Computed values

| compound | symmetry | system | method | remark | result |
|---|---|---|---|---|---|
| hcp tin(11-20) slab | - | 10.1-Å-thick slab | vdW-DF2 | doubtful | density of states within about 0.2 eV of the Fermi level 0.582 states/eV per atom |
| Sc8C5 | C2/m | Zr substituting for Sc (site 2 of 3), 1 in 16 | PBEsol | - | density of states within about 0.4 eV of the Fermi level 0.672 states/eV per atom |
| aluminum titanate | Cmc2_1, orthorhombic | Zn at the Al position (site 1 of 2), 1 out of 12 | PBEsol | - | net spin moment of the cell 1 μB; largest spin moment on one atom 0.197 μB |
| W3MoCr2 | P4/mmm | (101) surface, 5.8 Å film | r²SCAN+rVV10 | - | computed band gap 0.00 eV |
| dihafnium nitride(10-10) slab | P-3m1, trigonal | 8.3-Å-thick slab | r²SCAN+SOC | - | density of states within about 0.2 eV of the Fermi level 1.030 states/eV per atom |
| ZrTaIr2 | P4/mmm | Au substituting for Ir, 1 in 16 | vdW-DF2 | - | density of states within about 0.4 eV of the Fermi level 0.774 states/eV per atom |
| Zr5Ru | P4/mmm | (110) surface, 9.2 Å film | PBEsol | - | surface energy 1.70 J/m2 |
| Ca3Cu4Si2 | C2/m, monoclinic | neutral interstitial Si, cell size N_atoms = 27 | r²SCAN+rVV10 | - | density of states within about 0.4 eV of the Fermi level 0.369 states/eV per atom |
| Sc4GeSe3 | I4/mmm, tetragonal | neutral Ge monovacancy, 32-atom supercell, referenced to the pure elements | r2SCAN | - | formation energy 3.04 eV |
| PbCdSeTe | P1 | - | r²SCAN+rVV10 | - | computed widest gap near the Fermi level 0.749 eV; computed gap between filled and empty levels 0.749 eV |
| RbK2Br3 | P1 | - | PET-OMAD-S+D3(BJ) (machine-learned potential) | - | elastic Debye temperature 151.5 K |
| ScAg2Zn(001) slab | Cmcm, orthorhombic | 4.6-Å-thick slab | PBEsol | - | work function 4.08 eV |
| CuNbO3 | P2_1/c, monoclinic | - | SG4 | - | electron effective mass 1.21 m_e |
| Fr4Pd2SbAs | Amm2, orthorhombic | - | r2SCAN | - | density of states within about 0.4 eV of the Fermi level 0.589 states/eV per atom; energy of mixing from Fr2PdAs and Fr2PdSb in the Amm2 structure 15.87 meV/atom |
| PtAg(10-11) slab | R-3m, rhombohedral | 9.6-Å-thick slab | r²SCAN+SOC | doubtful: it includes the strain energy of another functional's geometry | surface energy 1.38 J/m2 |
| UCuO4(010) slab | P2_1/c, monoclinic | 9.9-Å-thick slab | LDA | - | density of states within about 0.2 eV of the Fermi level 0.606 states/eV per atom |